First-principles data

* (010)-oriented Ba3Ge4 surface in Immm, film thickness 10.0 Å: hybrid DFT (HSE06) work function 3.04 eV
* HfAu5Zn4 in P4/mmm: hybrid DFT (HSE06) density of states within about 0.2 eV of the Fermi level 0.315 states/eV per atom
* TiMnCoSn in F-43m, Mo(Mn), sublattice concentration 1/8: hybrid DFT (HSE06) (remark: doubtful: it includes the strain energy of another functional's geometry) substitution energy 0.09 eV
* mercury sulfide (HgS) in Pmmn, (001)-oriented surface, film thickness 12.4 Å: hybrid DFT (HSE06) calculated band gap 0.22 eV [experimental value: bulk HgS (cinnabar (alpha), P3121): band gap 2.1 eV (direct)]